Computed values

tetragonal CsIr2B2 (I4/mmm) | r²SCAN+rVV10 | density: 8.82 g/cm³ | energy above competing phases: -72 meV/atom | cohesive energy: 5.97 eV/atom | states at Fermi level: 0.27 per eV per atom
orthorhombic BaLaPt (Cmcm) | DFT-PBE | density: 7.01 g/cm³ | energy above competing phases: 69 meV/atom | cohesive energy: 4.59 eV/atom | states at Fermi level: 1.15 per eV per atom
orthorhombic Ti5(CN2)N5 (Pmmm) | DFT-r2SCAN | density: 3.73 g/cm³ | energy above competing phases: 178 meV/atom | cohesive energy: 6.28 eV/atom | states at Fermi level: 0.24 per eV per atom
tetragonal Hf8Ni9Sn8 (P-4m2) | DFT-r2SCAN | density: 10.64 g/cm³ | energy above competing phases: 27 meV/atom | cohesive energy: 5.39 eV/atom | states at Fermi level: 0.18 per eV per atom
monoclinic K2VO2(PO4) (P21/m) | DFT-r2SCAN | density: 2.86 g/cm³ | energy above competing phases: 11 meV/atom | cohesive energy: 5.18 eV/atom
ThRu2P2 (I4/mmm) | DFT-r2SCAN | density: 9.70 g/cm³ | energy above competing phases: 58 meV/atom | cohesive energy: 6.14 eV/atom | states at Fermi level: 0.49 per eV per atom
rock-salt LaS (Fm-3m) | DFT-r2SCAN | density: 5.56 g/cm³ | cohesive energy: 5.88 eV/atom | states at Fermi level: 0.59 per eV per atom; vs measured: density 5.75 g/cm³ (293 K), cohesive energy 281.16 kcal/mol, or 6.0961 eV per atom
rhombohedral Na3YCl6 (R3) | r²SCAN+rVV10 | density: 2.42 g/cm³ | energy above competing phases: 1 meV/atom | cohesive energy: 3.93 eV/atom
monoclinic BiCdO2Cl (C2/m) | r²SCAN+rVV10 | density: 6.49 g/cm³ | cohesive energy: 3.42 eV/atom
monoclinic PtSnO4 (P21/c) | r²SCAN+rVV10 | density: 9.19 g/cm³ | energy above competing phases: 14 meV/atom | cohesive energy: 4.80 eV/atom
orthorhombic Y2Ni2Ga (Immm) | DFT-r2SCAN | density: 6.60 g/cm³ | energy above competing phases: -10 meV/atom | cohesive energy: 4.63 eV/atom | states at Fermi level: 0.57 per eV per atom
orthorhombic RhAlSi (Pnma) | DFT-r2SCAN | density: 6.07 g/cm³ | energy above competing phases: 137 meV/atom | cohesive energy: 5.21 eV/atom | states at Fermi level: 0.41 per eV per atom
tetragonal Cs3NbF8 (I-42m) | DFT-r2SCAN | density: 4.61 g/cm³ | energy above competing phases: 27 meV/atom | cohesive energy: 4.56 eV/atom
orthorhombic WP2 (Cmc21) | DFT-PBE | density: 9.13 g/cm³ | energy above competing phases: -54 meV/atom | cohesive energy: 5.52 eV/atom | states at Fermi level: 0.19 per eV per atom; vs measured: density 9.17 g/cm³ (MoP2 type)
cubic La4Rh7Tl6 (Im-3m) | DFT-r2SCAN | density: 11.22 g/cm³ | energy above competing phases: 88 meV/atom | cohesive energy: 4.33 eV/atom | states at Fermi level: 0.61 per eV per atom
trigonal Zr2Bi2P (P-3m1) | DFT-PBE | density: 8.00 g/cm³ | energy above competing phases: 61 meV/atom | cohesive energy: 4.93 eV/atom | states at Fermi level: 0.57 per eV per atom
orthorhombic Th2ZrIr3Sn3 (Amm2) | DFT-PBEsol | density: 13.01 g/cm³ | states at Fermi level: 0.25 per eV per atom
La2YIr3Sn3 (Amm2) | DFT-PBE | density: 10.54 g/cm³ | energy above competing phases: 8 meV/atom | cohesive energy: 5.71 eV/atom | states at Fermi level: 0.71 per eV per atom
trigonal V2ZnGaN (P3m1), non-spin-polarized | DFT-r2SCAN | density: 6.79 g/cm³ | cohesive energy: 4.30 eV/atom | states at Fermi level: 0.664 per eV per atom
rock-salt LaSb (Fm-3m) | DFT-r2SCAN | density: 6.12 g/cm³ | energy above competing phases: -291 meV/atom | cohesive energy: 4.77 eV/atom | states at Fermi level: 0.06 per eV per atom; vs measured: cohesive energy 913 kJ/mol (heats of formation)
orthorhombic CsGaH2 (Pnma) | DFT-r2SCAN | density: 3.78 g/cm³ | energy above competing phases: 18 meV/atom | cohesive energy: 2.35 eV/atom
monoclinic K2Cu9S6 (Cm) | DFT-r2SCAN | density: 4.71 g/cm³ | energy above competing phases: 45 meV/atom | cohesive energy: 3.66 eV/atom | states at Fermi level: 0.20 per eV per atom
tetragonal RbAl(OH)4 (I-4) | DFT-r2SCAN | density: 2.45 g/cm³ | cohesive energy: 4.25 eV/atom
tetragonal La2SnSb3 (P-4m2) | r²SCAN+rVV10 | density: 6.97 g/cm³ | energy above competing phases: 133 meV/atom | cohesive energy: 4.28 eV/atom | states at Fermi level: 0.69 per eV per atom
BaSrPt (F-43m) | DFT-r2SCAN | density: 6.51 g/cm³ | energy above competing phases: 43 meV/atom | cohesive energy: 3.85 eV/atom | states at Fermi level: 0.31 per eV per atom
monoclinic KNi2As2 (C2/m) | DFT-r2SCAN | density: 4.96 g/cm³ | cohesive energy: 3.64 eV/atom | states at Fermi level: 0.325 per eV per atom
Sr3P6O6N8 (P-3) | DFT-r2SCAN | density: 3.90 g/cm³ | energy above competing phases: -30 meV/atom | cohesive energy: 5.31 eV/atom
monoclinic AlHF2 (C2) | r²SCAN+rVV10 | density: 2.77 g/cm³ | energy above competing phases: 32 meV/atom | cohesive energy: 4.56 eV/atom
hexagonal WC (P-6m2) | DFT-r2SCAN | density: 15.62 g/cm³ | energy above competing phases: -172 meV/atom | cohesive energy: 7.97 eV/atom | states at Fermi level: 0.14 per eV per atom; vs measured: density 15.7 g/cm³ (α, hexagonal, 293 K), cohesive energy 8.31 eV per atom (hexagonal, atomization energy from thermochemical data at 298 K)
rhombohedral Li3La2P3 (R-3m) | DFT-r2SCAN | density: 3.98 g/cm³ | energy above competing phases: 0 meV/atom | cohesive energy: 4.17 eV/atom
tetragonal LaNi2Ge2 (I4/mmm) | DFT-r2SCAN | density: 7.70 g/cm³ | energy above competing phases: -39 meV/atom | cohesive energy: 4.90 eV/atom | states at Fermi level: 0.79 per eV per atom
hexagonal CsTaSe3 (P63/mmc) | DFT-PBE | density: 5.67 g/cm³ | energy above competing phases: 17 meV/atom | cohesive energy: 4.33 eV/atom | states at Fermi level: 0.37 per eV per atom